DFT results

Task: estimate the LAK on r²SCAN geometries result for a Zn atom (bonded to 4 O; 3.20 Å from the defect) at an O vacancy holding one H (charge +1; as H on metal; the missing O was bonded to 2 In and 1 Ga; nearest metals Ga at 1.8 Å, In at 2.0 Å, In at 2.4 Å, Zn at 3.2 Å and Zn at 3.3 Å) in a-InGaZnO4 model prepared by cooling at 3 K/ps (remark: such values missed their lab check; a learned potential made the glass).
Answer: ⁶⁷Zn NQCC (C_Q) 23.4 MHz